First-principles data

bare Cu(100), surface Cu atom (bonded to 8 Cu, and to Cl of the adsorbate; 0.1 Å above the adsorbate-free surface's top heavy atom) beside intact adsorbed MoO2Cl2, coverage 0.99 per nm² by RPBE ΔSCF on r²SCAN+rVV10 geometries (remark: its lab check passed, but had no case like this; at best metastable, as a reacted form is lower) -> E<sub>B</sub>(Cu 2p3/2) (E<sub>F</sub> = 0, calibrated to one experimental line) 932.49 eV, Cu 2p3/2 CLS relative to the substrate component -0.32 eV